S diffusion along the Σ7 (321)[-111] symmetric tilt grain boundary in fcc Rh by r2SCAN (remark: this method missed its lab check) → migration barrier of the S_Rh–V_Rh complex in the [-111] direction 0.96 eV, migration barrier of the S_Rh–V_Rh complex in the [1-45] direction 1.31 eV, energy barrier for S interstitial or interstitialcy migration along [-111] 1.27 eV, energy barrier for S interstitial or interstitialcy migration along [1-45] 1.73 eV